Formula & Symmetry & Theory & Remark & Result \\
\hline
Ga3InTe2S2 & P3m1 & PET-OMat-S+D3(BJ) (machine-learned potential) & - & ΔE_f -0.40 eV per atom \\
RbCdInBr6 & P312 & PBEsol & without LO-TO splitting & ω_max(Γ) 185 1/cm \\
intermetallic Hf2Au3Cu & P4mm & PBEsol & - & ΔE_f -0.49 eV per atom \\
quaternary Heusler CoFeCrGe & F-43m & r2SCAN & - & lowest ω_opt(Γ) (< 0 if imaginary) 229.3 1/cm \\